Computed values

barium ruthenium phosphide (BaRu4P4) in #65 was studied in r2SCAN+rVV10, where its net moment equals 0.00 μB per atom. Within r²SCAN, PbGeF6 in #166 is found to have a net moment of 0.00 μB per atom.